LiNbO3-type FeInO3 [R3c, #161], (01-12) facet by r²SCAN → surface energy 1.3 J/m²
CrSi2 [I4/mmm, #139], (101) facet, non-spin-polarized by PBEsol → surface energy 2.6 J/m²
Si3B22C4 [Cm, #8], (11-1) facet by r²SCAN (remark: may be polar) → surface energy 2.6 J/m²
TeO2 [P212121], (010) surface by r²SCAN+rVV10 → surface energy 0.7 J/m²
V6RuTl [Pm-3, #200], (110) facet by r²SCAN → surface energy 2.4 J/m²
MnFe3PtB4 [P4_2mc, #105], (113) facet by r²SCAN → surface energy 2.1 J/m²
MgNi6Ga [P4/mmm, #123], (112) facet by PBEsol → surface energy 1.9 J/m²
La2CuAlO6 [R-3, #148], (02-21) facet by r²SCAN+U (remark: may be polar) → surface energy 1.5 J/m²
Mg3Sb4S9 [C2/m, #12], (001) facet by r²SCAN+rVV10 → surface energy 0.3 J/m²
TiV2C [P4/nmm, #129], (111) facet by r²SCAN → surface energy 2.3 J/m²
ZrTiCr2Ge2 [I4mm, #107], (110) facet by r²SCAN → surface energy 1.6 J/m²
CaYMnZrO6 [Cc], (010) surface by r²SCAN → surface energy 1.2 J/m²